{"formula": "tetragonal BaLi2GeS4", "sg": "I-42m, tetragonal", "xc": "DD-r²SCANH with spin-orbit coupling", "excess of the least direct gap over the band gap by DD-r2SCANH [eV]": 0.00}
{"formula": "tetragonal In2Ba3O5Cl2", "sg": "I4/mmm, tetragonal", "xc": "DD-r²SCANH with spin-orbit coupling", "excess of the least direct gap over the band gap by DD-r2SCANH [eV]": 0.93}
{"formula": "monoclinic Zn3Cs2TeS3", "sg": "Cc, monoclinic", "xc": "DD-r²SCANH with spin-orbit coupling", "excess of the least direct gap over the band gap by DD-r2SCANH [eV]": 0.00}
{"formula": "orthorhombic AlCuNa2As2", "sg": "Ibam, orthorhombic", "xc": "DD-r²SCANH with spin-orbit coupling", "excess of the least direct gap over the band gap by DD-r2SCANH [eV]": 0.00}
{"formula": "monoclinic Si3ON3H", "sg": "Cc, monoclinic", "xc": "DD-r²SCANH", "excess of the least direct gap over the band gap by DD-r2SCANH [eV]": 0.00}
{"formula": "trigonal TlGaSe2O8", "sg": "P321, trigonal", "xc": "DD-r²SCANH with spin-orbit coupling", "excess of the least direct gap over the band gap by DD-r2SCANH [eV]": 0.60}
{"formula": "monoclinic Sc4N2S3", "sg": "C2/m, monoclinic", "xc": "DD-r²SCANH", "excess of the least direct gap over the band gap by DD-r2SCANH [eV]": 0.03}
{"formula": "orthorhombic PtSrBaH6", "sg": "Pbam, orthorhombic", "xc": "DD-r²SCANH with spin-orbit coupling", "excess of the least direct gap over the band gap by DD-r2SCANH [eV]": 0.02}
{"formula": "orthorhombic Si3O4F4", "sg": "P212121, orthorhombic", "xc": "DD-r²SCANH", "excess of the least direct gap over the band gap by DD-r2SCANH [eV]": 0.00}
{"formula": "tetragonal Rb2SiBrF5", "sg": "I4mm, tetragonal", "xc": "DD-r²SCANH with spin-orbit coupling", "excess of the least direct gap over the band gap by DD-r2SCANH [eV]": 0.00}
{"formula": "hexagonal ordered In0.75Ga0.25S", "sg": "P-6m2, hexagonal", "xc": "DD-r²SCANH with spin-orbit coupling", "excess of the least direct gap over the band gap by DD-r2SCANH [eV]": 0.02}
{"formula": "Ba2LuNbO6", "sg": "Fm-3m", "xc": "DD-r²SCANH with spin-orbit coupling", "excess of the least direct gap over the band gap by DD-r2SCANH [eV]": 0.00}